First-principles data

amorphous indium zinc oxide with an atomic In:Zn ratio of 1:5, O atom (bonded to 1 In and 3 Zn; 3.12 Å from the defect) (the higher in coupling of 2 such) at an O vacancy (charge 0; the missing O was bonded to 3 In; nearest metals In at 1.8 Å, In at 1.9 Å, In at 2.3 Å, Zn at 3.1 Å and Zn at 3.2 Å) by HSE06 on r2SCAN geometries (remark: such values missed their lab check; a learned potential made the glass; the sign means little, as η is near 1) -> nuclear quadrupole coupling constant C_Q of ¹⁷O 2.64 MHz
amorphous indium gallium oxide with an atomic In:Ga ratio of 1:2, O atom (bonded to 2 In and 1 Ga at 1.81 to 2.20 Å), non-defective cell, melt-quench realization 1 by r2SCAN (remark: such values missed their lab check; a learned potential made the glass) -> nuclear quadrupole coupling constant C_Q of ¹⁷O 6.50 MHz, quadrupole asymmetry parameter η 0.57
amorphous form of In2O3, O atom (bonded to 3 In; 3.16 Å from the defect) at an O vacancy holding two H (charge 0; as two H on metals; the missing O was bonded to 4 In; nearest metals In at 2.0 Å, In at 2.2 Å, In at 2.3 Å, In at 2.6 Å and In at 3.7 Å) by r2SCAN (remark: such values missed their lab check; a learned potential made the glass) -> nuclear quadrupole coupling constant C_Q of ¹⁷O 4.95 MHz, quadrupole asymmetry parameter η 0.09
amorphous 3:2:1 indium-gallium-zinc oxide, O atom (bonded to 2 Ga and 2 Zn; 3.89 Å from the defect) at an O vacancy holding two H (charge 0; as two H on metals; the missing O was bonded to 2 In, 1 Ga and 1 Zn; nearest metals Zn at 1.9 Å, Ga at 2.1 Å, In at 2.5 Å, In at 3.1 Å and In at 3.6 Å) by r2SCAN (remark: such values missed their lab check; a learned potential made the glass) -> nuclear quadrupole coupling constant C_Q of ¹⁷O -3.61 MHz, quadrupole asymmetry parameter η 0.10
amorphous InGaZnO4 cooled from the melt at 270 K/ps, O atom (neighbours Zn at 1.92 Å (which has 5 O), Zn at 1.97 Å (4 O), In at 2.02 Å (5 O); 3.97 Å from the defect) at an O vacancy holding one H (charge -1; as H on metal; the missing O was bonded to 1 In, 1 Ga and 1 Zn; nearest metals Zn at 1.5 Å, Ga at 2.0 Å, In at 2.8 Å, In at 3.2 Å and Ga at 3.3 Å) by LAK on r2SCAN geometries (remark: such values missed their lab check; a learned potential made the glass; it may ionize in a larger cell; metals trap two of the electrons, and in HSE06 such forms are almost never as stable as charge +1; the sign means little, as η is near 1) -> nuclear quadrupole coupling constant C_Q of ¹⁷O -2.30 MHz, quadrupole asymmetry parameter η 0.90
amorphous In-Ga-Zn oxide (In:Ga:Zn = 1:3:6), O atom (bonded to 1 In and 3 Zn; to 4 Zn without the defect; 3.84 Å from the defect) at interstitial H (charge +1; as a hydroxyl; nearest metals Zn at 2.5 Å, Zn at 2.5 Å, In at 2.7 Å, Ga at 2.9 Å and Zn at 3.0 Å) by LAK on r2SCAN geometries (remark: such values missed their lab check; a learned potential made the glass; the structure isn't a minimum in HSE06) -> nuclear quadrupole coupling constant C_Q of ¹⁷O 2.23 MHz
amorphous 2:1:1 indium-gallium-zinc oxide, O atom (bonded to 2 In and 2 Zn; 2.83 Å from the defect) at interstitial H (charge -1; as a hydroxyl; nearest metals Ga at 2.3 Å, Zn at 2.5 Å, In at 2.7 Å, In at 2.8 Å and Zn at 2.8 Å) by r2SCAN (remark: such values missed their lab check; a learned potential made the glass; it may ionize in a larger cell; metals trap two of the electrons, and in HSE06 such forms are almost never as stable as charge +1; includes a lasting rearrangement of the glass) -> nuclear quadrupole coupling constant C_Q of ¹⁷O -2.35 MHz, quadrupole asymmetry parameter η 0.22
amorphous 2:1:3 indium-gallium-zinc oxide, O atom (bonded to 2 In and 2 Zn; to 1 In and 3 Zn without the defect; 2.97 Å from the defect) at an O vacancy holding one H (charge -1; as H on metal; the missing O was bonded to 1 In and 2 Zn; nearest metals Zn at 1.9 Å, Zn at 2.2 Å, In at 2.4 Å, In at 2.8 Å and Zn at 3.1 Å) by HSE06 on r2SCAN geometries (remark: such values missed their lab check; a learned potential made the glass; it may ionize in a larger cell; metals trap two of the electrons, and in HSE06 such forms are almost never as stable as charge +1; the sign means little, as η is near 1) -> nuclear quadrupole coupling constant C_Q of ¹⁷O 1.72 MHz
amorphous 2:1:2 indium-gallium-zinc oxide, O atom (bonded to 1 In, 1 Ga and 1 Zn; 3.47 Å from the defect) at an O vacancy (charge +2; the missing O was bonded to 2 In, 1 Ga and 1 Zn; nearest metals Zn at 2.0 Å, Ga at 2.4 Å, In at 2.4 Å, In at 2.4 Å and Zn at 3.2 Å) by HSE06 on r2SCAN geometries (remark: such values missed their lab check; a learned potential made the glass; includes a lasting rearrangement of the glass) -> nuclear quadrupole coupling constant C_Q of ¹⁷O 4.81 MHz
amorphous 5:1:6 indium-gallium-zinc oxide, O atom (bonded to 2 In and 2 Zn at 1.94 to 2.18 Å), non-defective cell, melt-quench realization 4 by r2SCAN with semicore states (remark: such values missed their lab check; a learned potential made the glass) -> nuclear quadrupole coupling constant C_Q of ¹⁷O 1.10 MHz
amorphous gallium zinc oxide with an atomic Ga:Zn ratio of 1:2, O atom (bonded to 1 Ga and 3 Zn; 3.24 Å from the defect) at an O vacancy holding one H (charge -1; as H on metal; the missing O was bonded to 2 Ga and 2 Zn; nearest metals Ga at 1.8 Å, Zn at 2.6 Å, Zn at 2.8 Å, Zn at 3.3 Å and Zn at 3.4 Å) by r2SCAN (remark: such values missed their lab check; a learned potential made the glass; metals trap two of the electrons, and in HSE06 such forms are almost never as stable as charge +1; includes a lasting rearrangement of the glass; the sign means little, as η is near 1) -> nuclear quadrupole coupling constant C_Q of ¹⁷O 2.50 MHz, quadrupole asymmetry parameter η 0.91
amorphous 2:2:1 indium-gallium-zinc oxide, O atom (bonded to 1 In, 1 Ga and 1 Zn; 3.89 Å from the defect) at interstitial H (charge +1; as a hydroxyl; nearest metals Ga at 2.4 Å, In at 2.5 Å, Ga at 2.5 Å, Zn at 2.6 Å and Ga at 2.9 Å) by r2SCAN (remark: such values missed their lab check; a learned potential made the glass) -> nuclear quadrupole coupling constant C_Q of ¹⁷O 3.77 MHz, quadrupole asymmetry parameter η 0.69